Computed values

r²SCAN+rVV10 on r²SCAN geometries run on an extra W atom in borosilicate glass with four B to 15 Si, mean over cells' lowest sites (remark: not checked against measurements; the glass is a bond-switching model) finished: ε(3+/2+) − Ev = 0.36 eV, ε(2+/+) − Ev = 1.61 eV, ε(+/0) − Ev = 2.68 eV
HSE06 run on zircon-type hafnium silicate, La_{Hf}-Ti_{Hf} complex, ground-state configuration in each charge state (remark: not checked against measurements) finished: ε(+/0) − Ev = 0.29 eV, pressure coefficient of ε(+1/0) − EV = -5 meV/GPa, pressure coefficient of the energy separation from the (+1/0) level up to the CBM = 30 meV/GPa